- Y<sub>2</sub>Ga<sub>4</sub>ScAlN<sub>8</sub> [Amm2]: PET-OMat-S (machine-learned potential) formation energy from the elements -0.91 eV atom⁻¹
- RbY2TlSe4 [P-6m2]: hybrid DFT (HSE06) formation energy from the elements -1.78 eV atom⁻¹
- Ag12In3Sn [P4/mmm]: SevenNet-l3i5 (machine-learned potential) formation energy from the elements -0.04 eV atom⁻¹
- CrRePt<sub>6</sub> [P4/mmm]: WC (remark: doubtful: it includes the strain energy of another functional's geometry) formation energy from the elements -0.11 eV atom⁻¹